Simulation summary

freestanding 1T-HfSe$_{2}$ monolayer with one Au adatom by HSE06 (remark: such sites, shapes and spins missed their lab check) → height of the Au atom above the sheet's outer atomic plane (charge 0) 0.48 Å, Bader charge of the Au atom (charge 0) -0.19 e, net spin moment (charge -1) 0.0 μB, distance from the Au atom to its nearest neighbour, Se (charge -1) 2.56 Å, height of the Au atom above the sheet's outer atomic plane (charge -1) 0.32 Å, Bader charge of the Au atom (charge -1) -0.40 e
isolated Au adatom on a freestanding 2H-phase MoS$_{2}$ monolayer biaxially stretched by 4% by HSE06 (remark: such sites, shapes and spins missed their lab check) → height of the Au atom above the sheet's outer atomic plane (charge 0) 2.34 Å, Bader charge of the Au atom (charge 0) -0.04 e